Simulation summary

At the PBEsol level, AlGaAs2 (P-4m2) (+0.8% biaxial strain in the (001) plane) (remark: doubtful) shows a mean electronic relative permittivity of 11.86 and a long-wavelength refractive index (mean over directions) of 3.443.
According to LDA, GaAl2PAs2 (P3m1) (at 2 GPa) has a mean electronic relative permittivity of 10.29.
At the PBEsol level, MgZn$_{3}$O$_{4}$ (Amm2, orthorhombic) (uniaxial strain ∥ [010]: -3.6%, transverse dimensions constant) (remark: doubtful) shows a mean electronic relative permittivity of 4.475 and a long-wavelength refractive index (mean over directions) of 2.115.
According to PBEsol, SrCaPI (Pmm2) (remark: doubtful) has a mean electronic relative permittivity of 4.838 and a long-wavelength refractive index (mean over directions) of 2.200.
At the PBE+D3(BJ) level, Sb$_{2}$S$_{3}$ (C2/m, monoclinic) (biaxially strained by -3% in the (001) plane) (remark: doubtful) shows a mean electronic relative permittivity of 13.39 and a long-wavelength refractive index (mean over directions) of 3.659. Experimentally, unstrained Sb2S3 (amorphous) has a refractive index of 2.943 (at 800 nm, ellipsometry). Experimentally, unstrained Sb2S3 (phase not stated) has an electronic permittivity of 9.5 (single crystal, along c, 90 K, far-infrared reflectivity).
At the PBEsol level, B$_{4}$AlNAs$_{4}$ (R3m, rhombohedral) (at the lattice parameters of B$_{4}$AlNP$_{4}$) (remark: doubtful) shows a mean electronic relative permittivity of 8.836 and a long-wavelength refractive index (mean over directions) of 2.973.
According to LDA, TiSiO4 (Cmmm) (remark: doubtful) has a mean electronic relative permittivity of 5.727 and a long-wavelength refractive index (mean over directions) of 2.393.
At the PBE level, HfSiC$_{2}$ (P3m1, trigonal) (biaxially strained by -0.5% in the (11-20) plane) (remark: doubtful) shows a mean electronic relative permittivity of 13.37 and a long-wavelength refractive index (mean over directions) of 3.656.